the orthorhombic Ni<sub>2</sub>Ge (001) surface (7.3 Å thin film) was studied in DFT-LDA (remark: doubtful: it includes the strain energy of another functional's geometry), where its surface formation energy equals 2.36 J/m².
Neutral H at an interstitial site (H<sub>i</sub>) in SnSSe (P3m1, no. 156) (36-atom supercell, referenced to the pure elements) was studied in SevenNet-0 (machine-learned potential) (remark: doubtful: it includes the strain energy of another functional's geometry), where its energy of formation equals 0.38 eV.
Within revPBE, a neutral S vacancy in ReSTe (I-4m2) (24-atom cell) (remark: doubtful) is found to have a total spin magnetic moment of the cell of 0.312 μ_B and a maximum local spin moment of 0.225 μ_B.
FeNiB<sub>2</sub> (Amm2, no. 38) was studied in DFT-LDA, where its density of states within about 0.2 eV of the Fermi energy equals 0.496 states/eV per atom, its mean Fermi speed equals 2.351 10⁵ m/s, its spin polarization near the Fermi level equals -6.46 % and its maximum local spin moment equals 0.477 μ_B.
TaNbC (P3m1) was studied in LAK, where its density of states within about 0.4 eV of the Fermi energy equals 0.272 states/eV per atom.
CuAl2-type CrSb<sub>2</sub> was studied in GGA-PBEsol, where its unit-cell edge length a equals 6.415 angstrom, its cell parameter along the c axis equals 5.659 angstrom, its ρ<sub>calc</sub> equals 8.430 g/cc, its average nearest-neighbor distance ⟨d<sub>NN</sub>⟩ equals 2.795 angstrom and its shortest interatomic distance d<sub>min</sub> equals 2.795 angstrom. In the lab, CrSb2 (loellingite, Pnnm) shows a density of 7.24 g/cm³.
Within GGA-PBE, a neutral Zr antisite on the Hf site (Zr<sub>Hf</sub>) in ZrHfCN (R3m, no. 160) (28-atom supercell, referenced to the pure elements) is found to have an energy of formation of 0.13 eV.
HfTaTe<sub>4</sub> (P-3m1, no. 164) was studied in PBE+D3(BJ), where its density of states within about 0.4 eV of the Fermi energy equals 0.454 states/eV per atom.